zinc-blende Si0.5Ge0.5, (1 1 0) face, 5.9-Å-thick slab passivated with hydrogen by DFT-PBEsol → slab thickness between the outermost non-H nuclei 3.862 Å, closest contact distance among atoms other than hydrogen 2.382 Å
ordered Mg0.5Cd0.5O (No. 115) by DFT-PBEsol → formation energy referenced to the F-43m phases of CdO and MgO -1.128 meV per atom